First-principles data

Ti2N (space group P4_2/mnm), substitutional Na impurity at the Ti site (NaTi) by optB86b-vdW on r²SCAN geometries (remark: not checked against measurements) → Na impurity formation energy, referenced to bulk Na and bulk Ti 3.78 eV
PtAl2 (space group Fm-3m), substitutional W impurity at the Al site (WAl), chemical potentials bounded by the elemental phases or spontaneous vacancy formation, competing compounds not considered by RPBE on r²SCAN geometries (remark: not checked against measurements) → W impurity formation energy in the Pt-rich limit, referenced to bulk W 1.26 eV, W impurity formation energy in the Al-rich limit, referenced to bulk W 2.58 eV
single interstitial Re atom in a-Ta50N32O18, largest-void insertion with ionic relaxation, mean of the per-site values by PBEsol on r²SCAN geometries (remark: not checked against measurements; a learned potential made the glass; the glass settled further at some sites) → dissolution energy relative to bulk Re 1.57 eV
single interstitial Au atom in a-Ta4N, largest-void insertion with ionic relaxation, mean of the per-site values by PBEsol on r²SCAN geometries (remark: not checked against measurements; a learned potential made the glass) → dissolution energy relative to bulk Au -0.52 eV
a-Hf2Si2O5N2, one N2 molecule, lowest-energy interstitial site of one cell, centre 2.39 Å from the nearest pristine host atom, shortest contact with the host N···Hf 2.45 Å by r²SCAN on r²SCAN+rVV10 geometries (remark: not checked against measurements; a learned potential made the glass) → dissolution energy (referenced to the free gas, negative if favorable) 0.33 eV
Ta4N5 (space group I4/m), substitutional Zn impurity at the N site (ZnN), lowest-energy inequivalent site, rich limits bounded by the elemental phases or spontaneous vacancy formation, competing compounds not considered by RPBE on r²SCAN geometries (remark: not checked against measurements) → Zn impurity formation energy in the Ta-rich limit, referenced to bulk Zn 2.07 eV, Zn impurity formation energy in the N-rich limit, referenced to bulk Zn 3.48 eV
IrO2 (space group P4_2/mnm), Fe interstitial defect (Fe_i) by PBEsol on r²SCAN geometries (remark: not checked against measurements) → dissolution energy of Fe, referenced to bulk Fe 2.42 eV
Zr (space group P6_3/mmc), Li interstitial defect (Li_i) by PBEsol on r²SCAN geometries (remark: not checked against measurements) → dissolution energy of Li, referenced to bulk Li 2.43 eV
Ru2Al3 (space group I4/mmm), substitutional Zr impurity at the Ru site (ZrRu), chemical potentials bounded by the elemental phases or spontaneous vacancy formation, competing compounds not considered by optB86b-vdW on r²SCAN geometries (remark: not checked against measurements) → Zr impurity formation energy in the Ru-rich limit, referenced to bulk Zr 1.43 eV, Zr impurity formation energy in the Al-rich limit, referenced to bulk Zr -0.24 eV
WN (space group Pm-3m), C interstitial defect (C_i), minimum-energy position, CN = 6 (C–W), via dissociation of CH4 into dissolved C and free H2 by r2SCAN (remark: not checked against measurements) → solution energy without ZPE correction 1.52 eV, heat of solution with zero-point correction 0.97 eV
single interstitial B atom in a-Ru50Ti50, largest-void insertion with ionic relaxation, mean of the per-site values by PBEsol on r²SCAN geometries (remark: not checked against measurements; a learned potential made the glass; an estimate, as the glass settled further at some sites) → dissolution energy relative to bulk B -0.80 eV, saddle-point solution energy of the lowest-barrier hop vs. bulk B 0.09 eV
WC (space group P-6m2), one Ar atom captured by the W monovacancy, Ar neighbors: 6 C + 7 W, incl. vacancy formation energy, μ(Ar) from Ar(g), μ(W) from elemental W by PBEsol on rescaled r²SCAN geometries (remark: not checked against measurements) → solution energy without ZPE correction 13.55 eV, dissolution energy with r2SCAN zero-point correction 13.60 eV
an extra W atom in amorphous GeSe, charge 0, mean over cells' lowest sites by PBEsol on r²SCAN geometries (remark: not checked against measurements; a learned potential made the glass) → dissolution energy relative to bulk W 0.86 eV, dissolution energy with respect to a free W atom -8.29 eV
Ni2Al3 (space group P-3m1), substitutional Mg impurity at the Ni site (MgNi), chemical potentials bounded by the elemental phases or spontaneous vacancy formation, competing compounds not considered by optB86b-vdW on r²SCAN geometries (remark: not checked against measurements) → Mg impurity formation energy in the Ni-rich limit, referenced to bulk Mg 2.59 eV, Mg impurity formation energy in the Al-rich limit, referenced to bulk Mg 1.05 eV
a-MgSiO3, one Ne atom, lowest-energy interstitial site of one cell, centre 2.51 Å from the nearest pristine host atom, shortest contact with the host Ne···Mg 2.49 Å by rev-vdW-DF2 on r²SCAN+rVV10 geometries (remark: not checked against measurements; a learned potential made the glass; bonds of the glass change) → dissolution energy (referenced to the free gas, negative if favorable) 0.07 eV
TiC (space group Fm-3m), interstitial F, most stable site, F takes a site of C and pushes that atom out, F next to 6 Ti and 1 C, host C displaced off the lattice sites, F taken from HF with release of H2 by PBEsol on rescaled r²SCAN geometries (remark: not checked against measurements) → solution energy without ZPE correction 1.99 eV, dissolution energy with r2SCAN zero-point correction 1.94 eV
interstitial Ti impurity in hydrogenated silicon nitride dielectric (amorphous SiN:H, [H] = 20 at.%), defect charge 0, energetically preferred site of each cell, arithmetic mean over cells by HSE06 on r²SCAN geometries (remark: not checked against measurements; the glass is a bond-switching model; this method may prefer other sites) → dissolution energy with respect to a free Ti atom -4.80 eV
ZrN (space group Fm-3m), Ca on Zr's site by RPBE on r²SCAN geometries (remark: not checked against measurements) → Ca impurity formation energy, referenced to bulk Ca and bulk Zr 0.96 eV
ScAl (space group Pm-3m), substitutional Nb impurity at the Sc site (NbSc) by r2SCAN (remark: not checked against measurements) → Nb impurity formation energy, referenced to bulk Nb and bulk Sc 1.08 eV
a-SiO2 (1 OH : 6 Si) with a single Ir interstitial, defect charge 0, energetically preferred site of each cell, arithmetic mean over cells by r2SCAN (remark: not checked against measurements; the glass is a bond-switching model) → dissolution energy relative to bulk Ir 4.02 eV, dissolution energy with respect to a free Ir atom -3.08 eV
NbB2 (space group P6/mmm), substitutional Pd impurity at the Nb site (PdNb) by r2SCAN (remark: not checked against measurements; the ideal crystal is unstable in this method) → Pd impurity formation energy, referenced to bulk Pd and bulk Nb 2.95 eV
NiSi (space group Pnma), substitutional La impurity at the Ni site (LaNi) by RPBE on r²SCAN geometries (remark: not checked against measurements) → La impurity formation energy, referenced to bulk La and bulk Ni 4.31 eV
OsAl (space group Pm-3m), Pd on Os's site by RPBE on r²SCAN geometries (remark: not checked against measurements) → Pd impurity formation energy, referenced to bulk Pd and bulk Os -1.11 eV
Ti2CN (space group I4_1/amd), B interstitial defect (B_i), most stable site, B next to 1 N and 2 C and 1 Ti, B taken from B2H6 with release of H2 by r²SCAN+rVV10 on rescaled r²SCAN geometries (remark: not checked against measurements) → solution energy without ZPE correction 3.82 eV, dissolution energy with r2SCAN zero-point correction 3.52 eV